Simulation summary

Ru (space group P63/mmc), solute W on the (0001) surface, unreconstructed, with the B step (close-packed, with a triangular microfacet), on the vicinal (01-19) surface with terraces 10.5 Å wide on average, between A and B steps in turn, one W per 8.1 Å of step, with W attached to the step as an adatom
functional: r2SCAN+rVV10 on rescaled PBEsol geometries
W magnetic moment: 0.0 μ_B